Simulation summary

[vdW-DF3-opt2] AgCuIn2S4 in I-42m, #121, (100) face, film thickness 8.5 Å: calculated direct gap Eg,dir = 0.546 eV